Calculated properties

tetragonal YCoRuGe₂ in I4̄m2, tetragonal | AM05 | E_form: -0.65 eV/atom
PbRuO3 in P63/mmc | GGA-PBEsol | E_form: -1.03 eV/atom
In8Bi2AsP3 in Pm | SCAN+rVV10 (remark: doubtful: it includes the strain energy of another functional's geometry) | E_form: -0.07 eV/atom
NaCl-type ZnSe | RPA@r²SCAN | E_form: -0.59 eV/atom; vs experimental value: ZnSe (F-43m): formation enthalpy -159.1 kJ/mol (298 K)
tetragonal Mn₄IrRhSi₂ in P4̄m2, tetragonal | PET-OMat-S (machine-learned potential) | E_form: -0.44 eV/atom
trigonal PtCo₄Ni₃ in P3m1, trigonal | r²SCAN | E_form: 0.04 eV/atom
trigonal IrSeF in P3m1, trigonal | RPA@r²SCAN | E_form: -0.69 eV/atom
rhombohedral Nb₂PtAl₃ in R3̄m, rhombohedral | WC (remark: doubtful: it includes the strain energy of another functional's geometry) | E_form: -0.65 eV/atom
trigonal Zr₃CrSe₈ in P3̄m1, trigonal | r²SCAN+rVV10 | E_form: -1.30 eV/atom
trigonal KMgBiI₆ in P312, trigonal | GGA-PBEsol | E_form: -1.07 eV/atom
orthorhombic VAg₂ in Cmcm, orthorhombic | MACE-MPA-0 (machine-learned potential) | E_form: 0.37 eV/atom
orthorhombic NiCo₃B₂ in Fmm2, orthorhombic | SOGGA (remark: doubtful: it includes the strain energy of another functional's geometry) | E_form: -0.32 eV/atom
HgZn2Cd2STe4 in P1 | GGA-PBEsol | E_form: -0.37 eV/atom
Cs2LiRhF6 in Fm-3m | rSCAN | E_form: -2.58 eV/atom
Mg2Pt9Ru in P4/mmm | GGA-PBEsol | E_form: -0.37 eV/atom
C2HgN2O2 in C2/m | r²SCAN+D3(BJ) | E_form: -0.32 eV/atom